Calculated properties

Q: What does optB88-vdW//rev-vdW-DF2 give for the reaction IrCp(CO)* → Ir(CO)* + (Cp)* on Al/Ir-terminated IrAl(110) (remark: this method puts whole depositions too far uphill)?
A: The reaction energy (each species adsorbed separately) is 0.51 eV.

Task: estimate the RPBE//rev-vdW-DF2 result for the reaction AlH(N(CH3)2)2* → AlH(N(CH3)2)* + N(CH3)2* on Al/Co-terminated CoAl(110) (remark: this method puts whole depositions too far uphill).
Answer: reaction energy (each species adsorbed separately) 0.06 eV

Q: What does optB88-vdW//r2SCAN+rVV10 give for the reaction Ru(dmbd)(CO)3 → C9H9O3Ru* + H* (by C-H scission; Ru(dmbd)(CO)3 = tricarbonyl(2,3-dimethylbutadiene)ruthenium) at a full inhibitor layer of trimethoxy(propyl)silane (bound by Si(nPr)(OMe)3 → SiC6H15O3* + ½ H2; 1.9 per nm²) on Ru (0001), bare (1.57 nm² supercell) (remark: not checked against measurements; the inhibitors move aside, over an unknown barrier)?
A: The reaction energy (from the separated reactants to the adsorbed products) is 0.40 eV.

Q: What does rev-vdW-DF2//r2SCAN+rVV10 give for the reaction HfI4 → HfI4* (between the inhibitors) at a full inhibitor layer of acetylacetone (enol) (bound by Hacac → C5H7O2* + ½ H2; 2.7 per nm²) on Cu (111), bare (1.48 nm² supercell) (remark: not checked against measurements; the inhibitors move aside, over an unknown barrier)?
A: The reaction energy (from the separated reactants to the adsorbed products) is -2.96 eV.

Q: What does rev-vdW-DF2//r2SCAN+rVV10 give for the reaction Mo(CO)6 → Mo(CO)5* + CO at a full inhibitor layer of 1,3-dimethylimidazol-2-ylidene (bound by IMe + H* → C5H9N2*; 0.7 per nm²) on a-SiO2 with a surface OH coverage of 4.1 per nm² (1.45 nm² supercell) (remark: not checked against measurements; one patch of a glass that a learned potential made; the slab has a lower form)?
A: The reaction energy (from the separated reactants to the adsorbed products) is -0.13 eV and the reaction energy (from the separated reactants to the separated products) is 0.07 eV.

Q: What does rev-vdW-DF2//r2SCAN+rVV10 give for the reaction C6H4N3* + H2O → benzotriazole + OH* at a full inhibitor layer of benzotriazole (bound by benzotriazole + NH2* → C6H4N3* + NH3; 3.4 per nm²) on amorphous Si3N4 surface with 4.3 NH2 nm⁻² and 4.3 NH nm⁻² (1.16 nm² supercell) (remark: r2SCAN+rVV10 missed its lab check on layers' densities and losses; its edge-sharing tetrahedra may be unusually reactive; one patch of a glass that a learned potential made; the slab has a lower form)?
A: The reaction energy (from the separated reactants to the adsorbed products) is -0.65 eV, the reaction energy (from the separated reactants to the separated products) is -0.32 eV and the desorption energy of the gaseous product is 0.34 eV.

Task: estimate the optB88-vdW//rev-vdW-DF2 result for the transformation of surface-bound Ti(NH2)Br2 into surface-bound Ti(HBr)(NH)Br on the nitrogen/titanium-terminated (100) face of TiN (remark: this method puts whole depositions too far uphill).
Answer: reaction energy (each species adsorbed separately) 2.39 eV

Task: estimate the rev-vdW-DF2 result for the reaction CH3N* → CH3* + N* on Mo(110) (remark: not checked against measurements).
Answer: reaction energy (each species adsorbed separately) -0.49 eV

Task: estimate the optB88-vdW//rev-vdW-DF2 result for CH3N(CH3)CH2CHN(CH2)CH3* → CH3N(CH3)CH2CN(CH2)CH3* + H* on the Si-terminated NiSi2(111) surface (remark: not checked against measurements).
Answer: reaction energy (each species adsorbed separately) -0.12 eV

Q: What does optB88-vdW//rev-vdW-DF2 give for the reaction MoOI* → MoI* + O* on Si-terminated hexagonal MoSi2(10-11) (remark: this method puts whole depositions too far uphill)?
A: The reaction energy (each species adsorbed separately) is 0.17 eV.

Task: estimate the optB88-vdW//rev-vdW-DF2 result for CH3C(C)O* dissociation to CH3CC* + O* on Si-terminated RhSi(011), a MnP-type structure indexed with b < a < c (remark: not checked against measurements).
Answer: reaction energy (each species adsorbed separately) 0.61 eV

Q: What does rev-vdW-DF2//r2SCAN+rVV10 give for the reaction H* + H* → H2(g) (recombinative desorption) at two neighbouring atoms of a step's edge (Si-H and Ge-H) on Si(001)-(2×1)-H surface with SB steps (unrebonded) (4.73 nm² surface cell) (remark: not checked against measurements; a state with two lone dangling bonds may have a lower, spin-polarized form; its electronic state is in doubt)?
A: The reaction energy (to the separated products) is 1.94 eV.

Q: What does PBE0-D3(BJ) on r2SCAN+rVV10 geometries give for the reaction B-O + HCl → B-Cl + H-O of one molecule with one B-O bond in amorphous Si28B6P4O75 (BPSG, 3 B : 2 P : 14 Si) (for one 1.37 Å B–O bond chosen for a low-energy transition state, attacked B bonded to 3 O, leaving O bonded to 1 B and 1 Si with a bond angle of 118°) (remark: the same calculation in r2SCAN+rVV10 missed its lab check on reaction energies; the glass is a bond-switching model; the attacked bond doesn't fully break)?
A: The reaction energy (from the free gas and the empty glass, negative if favourable) is 0.38 eV.

Q: What does r2SCAN+rVV10//rev-vdW-DF2 give for SiH2Br2* → SiH2Br* + Br* on the Si-terminated Mo3Si(110) surface (remark: not checked against measurements)?
A: The reaction energy (each species adsorbed separately) is 0.01 eV.

Task: estimate the r2SCAN+rVV10//rev-vdW-DF2 result for the reaction SiCH3* + H* → CH4* + Si* on Si-terminated ZrSi2(021) (axes c < a < b) (remark: not checked against measurements).
Answer: reaction energy (each species adsorbed separately) 0.73 eV

Task: estimate the optB88-vdW//rev-vdW-DF2 result for the reaction chain-C6* → CCCCC* + C* on Al-terminated γ-TiAl(110) (chain-C6: a chain of bare carbon atoms) (remark: not checked against measurements).
Answer: reaction energy (each species adsorbed separately) -0.24 eV

Q: What does r2SCAN+rVV10//rev-vdW-DF2 give for the reaction CuCl* + Al* → AlCl* + Cu* on Al-terminated θ-CuAl2(001) precovered with 15.7 Al per nm² (surface cell area 1.46 nm²) (remark: this method puts whole depositions too far uphill; the surface itself rearranges; an adsorbed state may be short-lived; it may split as it lands)?
A: The reaction energy (each species adsorbed separately) is -0.53 eV.

Task: estimate the rev-vdW-DF2 result for the dissociation step *C2H5 → *CH3 + *CH2 on the (100) facet of HfN terminated by both Hf and N (remark: not checked against measurements; the program warned about an electronic state).
Answer: reaction energy (each species adsorbed separately) 0.42 eV

Q: What does rev-vdW-DF2//r2SCAN+rVV10 give for the reaction O-H* + O-Hf(NEtMe)3* → (O)2Hf(NEtMe)2* + HNEtMe (later ligand exchange; following O-H* + Hf(NEtMe)4 → O-Hf(NEtMe)3* + HNEtMe; the grafted Hf is bonded to two O and one OH of the surface) on OH-terminated amorphous HfO2 (6.7 OH/nm²) (1.19 nm² surface cell) (remark: not checked against measurements; one patch of a glass that a learned potential made; other bonds change too)?
A: The reaction energy (to the separated products) is 0.79 eV and the desorption energy of the gaseous product is 1.03 eV.

Q: What does r2SCAN on r2SCAN+rVV10 geometries give for the reaction Si-O + NH3 → Si-NH2 + H-O of one molecule with one Si-O bond in bridged organosilica glass (SiCOH) with 25% CH2 and 75% O bridges (simulated as Si32C16O48H32) (3 typical bonds, averaged) (remark: the same calculation in r2SCAN+rVV10 missed its lab check on reaction energies; the glass is a bond-switching model)?
A: The reaction energy (from the free gas and the empty glass, negative if favourable) is 1.48 eV.

Q: What does RPBE//rev-vdW-DF2 give for the reaction Ni(CH2CHCH2)(Cp)* → Ni(CH2CHCH)(Cp)* + H* on Ni(111) (remark: this method puts whole depositions too far uphill)?
A: The reaction energy (each species adsorbed separately) is -1.20 eV.

Q: What does r2SCAN+rVV10//rev-vdW-DF2 give for cyclo[CH(O)CHCHCHCH]* → C5H5* + O* on the W(110) surface (remark: not checked against measurements)?
A: The reaction energy (each species adsorbed separately) is -1.64 eV.

Q: What does optB88-vdW//rev-vdW-DF2 give for the reaction CHOH* → CH* + OH* on Co(0001) (remark: not checked against measurements)?
A: The reaction energy (each species adsorbed separately) is -1.11 eV.

Task: estimate the r2SCAN+rVV10//rev-vdW-DF2 result for the reaction C2H2* → 2 CH* on Si-terminated C54-TiSi2(111) (remark: not checked against measurements).
Answer: reaction energy (each species adsorbed separately) 0.16 eV